## ScInN2 (R-3m)
DFT-PBEsol results
remark: without LO-TO splitting
maximum zone-center phonon frequency (no LO-TO splitting): 609 1/cm

## SnSi6Ge7 (R3), +1.6% biaxial strain in the (0001) plane
rVV10 results
remark: doubtful: the gap is so narrow that the bands may be inverted
CBM effective mass: 0.13 m₀